DFT results

Within r2SCAN meta-GGA, CrUS3 in Pnma is found to have a chromium 3d occupation number per atom of 4.7, a normalized first moment of the occupied Cr 3d projected density of states about EF of -2.80 eV, a uranium 6d occupation number per atom of 2.2, a uranium 5f occupation number per atom of 3.0, a normalized first moment of the occupied U 5f projected density of states about EF of -0.91 eV and a sulfur 3p occupation number per atom of 4.6.
Within r2SCAN meta-GGA, LaRu2Zn3 in P6/mmm, #191 is found to have a zinc 3d occupation number per atom of 9.9 and a normalized first moment of the occupied Zn 3d projected density of states about EF of -7.30 eV.
Within r²SCAN+rVV10, Mn3PtTe8 in R-3m, #166 is found to have a tellurium 5p occupation number per atom of 4.3 and a normalized first moment of the occupied Te 5p projected density of states about EF of -2.99 eV.
Within r²SCAN+rVV10, LaSb2Sn in P4/nmm, #129 is found to have a lanthanum 5d occupation number per atom of 2.2, a lanthanum 4f occupation number per atom of 0.2, a normalized first moment of the occupied La 4f projected density of states about EF of -1.27 eV, a tin 5s occupation number per atom of 1.7, a normalized first moment of the occupied Sn 5s projected density of states about EF of -6.53 eV and a tin 5p occupation number per atom of 2.3.
ordered IrIn0.5Al0.5 in P4/mmm, #123 was studied in r2SCAN meta-GGA, where its aluminum 3p occupation number per atom equals 2.1 and its normalized first moment of the occupied Al 3p projected density of states about EF equals -4.81 eV.
LiFeN in Pnma was studied in r2SCAN meta-GGA, where its iron 3d occupation number per atom equals 6.3, its mean energy of the filled iron 3d states measured from the valence band edge equals -3.00 eV, its nitrogen 2p occupation number per atom equals 4.5 and its mean energy of the filled nitrogen 2p states measured from the valence band edge equals -4.10 eV.
Within r2SCAN meta-GGA, NpPt in Cmcm, #63 is found to have a neptunium 6d occupation number per atom of 2.3, a normalized first moment of the occupied Np 6d projected density of states about EF of -2.95 eV, a neptunium 5f occupation number per atom of 4.1, a normalized first moment of the occupied Np 5f projected density of states about EF of -0.85 eV, a platinum 5d occupation number per atom of 8.8 and a normalized first moment of the occupied Pt 5d projected density of states about EF of -3.68 eV.
Mn5Ga2Si in I4/mmm was studied in r2SCAN meta-GGA, where its manganese 3d occupation number per atom equals 5.8, its normalized first moment of the occupied Mn 3d projected density of states about EF equals -2.68 eV, its gallium 4s occupation number per atom equals 1.1, its normalized first moment of the occupied Ga 4s projected density of states about EF equals -7.67 eV, its gallium 4p occupation number per atom equals 2.5 and its normalized first moment of the occupied Ga 4p projected density of states about EF equals -4.33 eV.
Within r2SCAN meta-GGA, B2La3Ni13 in P6/mmm, #191 is found to have a lanthanum 5d occupation number per atom of 2.5, a normalized first moment of the occupied La 5d projected density of states about EF of -3.05 eV, a lanthanum 4f occupation number per atom of 0.3, a normalized first moment of the occupied La 4f projected density of states about EF of -2.02 eV, a nickel 3d occupation number per atom of 8.8 and a normalized first moment of the occupied Ni 3d projected density of states about EF of -2.02 eV.
Within r²SCAN+rVV10, BaFTe in C2/m, #12 is found to have a barium 5p occupation number per atom of 6.0, a mean energy of the filled barium 5p states measured from the valence band edge of -12.51 eV, a tellurium 5s occupation number per atom of 1.8, a mean energy of the filled tellurium 5s states measured from the valence band edge of -10.17 eV, a tellurium 5p occupation number per atom of 4.7 and a mean energy of the filled tellurium 5p states measured from the valence band edge of -1.59 eV.
Within r²SCAN+rVV10, FFr2H in I41/amd, #141 is found to have a hydrogen 1s occupation number per atom of 1.6, a mean energy of the filled hydrogen 1s states measured from the valence band edge of -0.67 eV, a fluorine 2p occupation number per atom of 5.8 and a mean energy of the filled fluorine 2p states measured from the valence band edge of -3.42 eV.
Within r2SCAN meta-GGA, Co2Sn2TaV in Pm, #6 is found to have a tantalum 5d occupation number per atom of 4.0, a mean energy of the filled tantalum 5d states measured from the valence band edge of -2.02 eV, a vanadium 3d occupation number per atom of 3.9, a mean energy of the filled vanadium 3d states measured from the valence band edge of -1.26 eV, a cobalt 3d occupation number per atom of 8.0 and a mean energy of the filled cobalt 3d states measured from the valence band edge of -1.54 eV.
Within r²SCAN+rVV10, RbSbSn in R3m, #160 is found to have a rubidium 4p occupation number per atom of 6.0, a mean energy of the filled rubidium 4p states measured from the valence band edge of -12.42 eV, a tin 5s occupation number per atom of 1.6, a mean energy of the filled tin 5s states measured from the valence band edge of -6.87 eV, a tin 5p occupation number per atom of 2.6 and a mean energy of the filled tin 5p states measured from the valence band edge of -2.43 eV.
BaLaMgO6Sb in F-43m, #216 was studied in r2SCAN meta-GGA, where its barium 5p occupation number per atom equals 5.9, its mean energy of the filled barium 5p states measured from the valence band edge equals -9.89 eV, its lanthanum 5d occupation number per atom equals 1.1, its mean energy of the filled lanthanum 5d states measured from the valence band edge equals -2.25 eV, its lanthanum 4f occupation number per atom equals 0.2 and its mean energy of the filled lanthanum 4f states measured from the valence band edge equals -1.41 eV.
Within r²SCAN+rVV10, Pu3Rb3Se8Tl in R-3m, #166 is found to have a rubidium 4p occupation number per atom of 6.0, a normalized first moment of the occupied Rb 4p projected density of states about EF of -11.26 eV, a thallium 6s occupation number per atom of 1.3, a normalized first moment of the occupied Tl 6s projected density of states about EF of -5.95 eV, a thallium 6p occupation number per atom of 1.4 and a plutonium 6d occupation number per atom of 2.1.
Within r2SCAN meta-GGA, AsF4Rb in P21, #4 is found to have a rubidium 4p occupation number per atom of 6.0, a mean energy of the filled rubidium 4p states measured from the valence band edge of -7.75 eV, an arsenic 4s occupation number per atom of 1.5, a mean energy of the filled arsenic 4s states measured from the valence band edge of -6.35 eV, an arsenic 4p occupation number per atom of 1.4 and a mean energy of the filled arsenic 4p states measured from the valence band edge of -3.92 eV.
BiCaO4Tl in Imma, #74 was studied in r2SCAN meta-GGA, where its bismuth 6p occupation number per atom equals 1.3, its mean energy of the filled bismuth 6p states measured from the valence band edge equals -4.07 eV, its oxygen 2p occupation number per atom equals 5.1 and its mean energy of the filled oxygen 2p states measured from the valence band edge equals -2.79 eV.
Rb2Au2UTe4 in C2/m was studied in r²SCAN+rVV10, where its rubidium 4p occupation number per atom equals 6.0, its normalized first moment of the occupied Rb 4p projected density of states about EF equals -11.63 eV, its gold 5d occupation number per atom equals 9.7, its normalized first moment of the occupied Au 5d projected density of states about EF equals -4.35 eV, its uranium 6d occupation number per atom equals 2.6 and its uranium 5f occupation number per atom equals 3.0.
Within r2SCAN meta-GGA, FeRhZr4 in P4/mcc, #124 is found to have a zirconium 4d occupation number per atom of 3.0, a normalized first moment of the occupied Zr 4d projected density of states about EF of -1.68 eV, an iron 3d occupation number per atom of 6.9, a normalized first moment of the occupied Fe 3d projected density of states about EF of -1.85 eV, a rhodium 4d occupation number per atom of 8.3 and a normalized first moment of the occupied Rh 4d projected density of states about EF of -3.13 eV.
La2NiPaS5 in Cmc21 was studied in r2SCAN meta-GGA, where its protactinium 5f occupation number per atom equals 1.7, its normalized first moment of the occupied Pa 5f projected density of states about EF equals -1.58 eV, its sulfur 3p occupation number per atom equals 4.5 and its normalized first moment of the occupied S 3p projected density of states about EF equals -4.07 eV.
F6Hg3S2Zr in P-3m1, #164 was studied in r2SCAN meta-GGA, where its mercury 5d occupation number per atom equals 9.9, its mean energy of the filled mercury 5d states measured from the valence band edge equals -4.59 eV, its zirconium 4d occupation number per atom equals 1.5, its mean energy of the filled zirconium 4d states measured from the valence band edge equals -3.29 eV, its sulfur 3p occupation number per atom equals 4.7 and its mean energy of the filled sulfur 3p states measured from the valence band edge equals -1.37 eV.
Within r2SCAN meta-GGA, Eu3Ga8 in Immm, #71 is found to have a gallium 4p occupation number per atom of 2.1 and a normalized first moment of the occupied Ga 4p projected density of states about EF of -2.93 eV.
Ba2La3S6 in C2/m, #12 was studied in r²SCAN+rVV10, where its barium 5p occupation number per atom equals 6.0, its normalized first moment of the occupied Ba 5p projected density of states about EF equals -14.37 eV, its lanthanum 5d occupation number per atom equals 1.8, its lanthanum 4f occupation number per atom equals 0.2, its normalized first moment of the occupied La 4f projected density of states about EF equals -3.48 eV and its sulfur 3p occupation number per atom equals 4.9.
BaBi2CdRb2 in Pmc21, #26 was studied in r²SCAN+rVV10, where its rubidium 4p occupation number per atom equals 6.0, its mean energy of the filled rubidium 4p states measured from the valence band edge equals -12.50 eV, its barium 5p occupation number per atom equals 6.0, its mean energy of the filled barium 5p states measured from the valence band edge equals -13.57 eV, its cadmium 4d occupation number per atom equals 10 and its mean energy of the filled cadmium 4d states measured from the valence band edge equals -8.64 eV.
Within r²SCAN+rVV10, C12H14O5S in P-1, #2 is found to have a sulfur 3p occupation number per atom of 1.4 and a mean energy of the filled sulfur 3p states measured from the valence band edge of -6.70 eV.
SrYZn4 in P6/mmm, #191 was studied in r2SCAN meta-GGA, where its yttrium 4d occupation number per atom equals 3.0, its normalized first moment of the occupied Y 4d projected density of states about EF equals -1.83 eV, its zinc 3d occupation number per atom equals 10 and its normalized first moment of the occupied Zn 3d projected density of states about EF equals -7.14 eV.
AuPd14Te in Amm2, #38 was studied in r2SCAN meta-GGA, where its tellurium 5p occupation number per atom equals 3.7 and its normalized first moment of the occupied Te 5p projected density of states about EF equals -5.67 eV.
TaTe4Ti in P2/m, #10 was studied in r²SCAN+rVV10, where its tellurium 5p occupation number per atom equals 4.3 and its normalized first moment of the occupied Te 5p projected density of states about EF equals -3.12 eV.
Within r²SCAN+rVV10, Bi3Cs3In2 in Cmcm, #63 is found to have a cesium 5p occupation number per atom of 5.9, a normalized first moment of the occupied Cs 5p projected density of states about EF of -9.88 eV, an indium 5s occupation number per atom of 1.3, a normalized first moment of the occupied In 5s projected density of states about EF of -5.45 eV, an indium 5p occupation number per atom of 1.9 and a bismuth 6s occupation number per atom of 1.7.
Ni12GaSb3 in P4/mmm was studied in r2SCAN meta-GGA, where its nickel 3d occupation number per atom equals 8.9, its normalized first moment of the occupied Ni 3d projected density of states about EF equals -2.04 eV, its gallium 4s occupation number per atom equals 1.3, its normalized first moment of the occupied Ga 4s projected density of states about EF equals -7.57 eV, its gallium 4p occupation number per atom equals 2.5 and its normalized first moment of the occupied Ga 4p projected density of states about EF equals -4.33 eV.
Within r²SCAN+rVV10, ordered Mg0.75Hg0.25Cl2 in R-3m, #166 is found to have a mercury 5d occupation number per atom of 10, a mean energy of the filled mercury 5d states measured from the valence band edge of -5.26 eV, a chlorine 3p occupation number per atom of 5.7 and a mean energy of the filled chlorine 3p states measured from the valence band edge of -1.98 eV.
Ba2Cu3O8Pb2Y in P2221, #17 was studied in r²SCAN+U, where its yttrium 4d occupation number per atom equals 1.2, its mean energy of the filled yttrium 4d states measured from the valence band edge equals -3.53 eV, its copper 3d occupation number per atom equals 9.4, its mean energy of the filled copper 3d states measured from the valence band edge equals -3.46 eV, its oxygen 2p occupation number per atom equals 5.1 and its mean energy of the filled oxygen 2p states measured from the valence band edge equals -2.61 eV.